First-principles data

| Crystal | Symmetry | Method | Result |
|---|---|---|---|
| lanthanum oxide (La₄O) | Pm3̄m | r2SCAN+rVV10 | volume 28 Å³ per atom |
| Mn₂CoPd intermetallic | P4/mmm | r2SCAN | net moment 2.3 μB per atom |
| calcium nickel gallium germanide (CaNiGa₃Ge) | I4mm | r2SCAN | mean Bader charge (Ca) 1.32 e; mean Bader charge (Ni) -0.66 e; mean Bader charge (Ga) 0.05 e; mean Bader charge (Ge) -0.81 e |
| SrLa4N5 | Immm | r2SCAN | magnetisation 0.061 T; spin polarisation at Fermi level -85 % |
| Sr2MgNi4Ge3 | P-4m2 | r2SCAN | elastic constant (C11) 137 GPa; elastic constant (C12) 54.7 GPa; elastic constant (C13) 74.1 GPa; elastic constant (C33) 114 GPa; elastic constant (C44) 45.1 GPa; elastic constant (C66) 28.0 GPa |
| cesium potassium platinum phosphide (CsKPtP₂) | Cmcm | r2SCAN+rVV10 | quadrupole coupling size (K) 3.29 MHz; highest NQR line (K) 1.65 MHz; field gradient Vzz (P) 4.36 ×10²¹ V/m²; field gradient's asymmetry (P) 0.56 |
| potassium lithium technetium fluoride (KLiTcF₆) | P3̄1c | r2SCAN shifted to the HSE06 gap | onset of direct absorption at 1 per μm 5.94 eV; calculated onset above band gap 1.46 eV; onset of direct absorption at 10 per μm 7.44 eV; direct absorption at 589 nm 0.00 per μm; efficiency of an ideal solar cell 0.5 μm thick by direct absorption 0.0 % |
| V₂CSe | P6₃/mmc | r2SCAN | colour CIELAB (L*) 71; colour CIELAB (a*) 3; colour CIELAB (b*) -1; colour CIELAB (C*) 3 |